DFT results

Sc₂C in P-3m1, -2.25% biaxial strain parallel to (0001)
functional: WC
density of electronic states g(E) within roughly 0.2 eV on either side of the Fermi level: 0.843 states/eV per atom
mean Fermi speed: 2.164 10⁵ m/s

YPdAl5 in P4/mmm, +0.5% uniaxial strain along [100]
functional: HISS+SOC
density of electronic states g(E) within roughly 0.2 eV on either side of the Fermi level: 0.258 states/eV per atom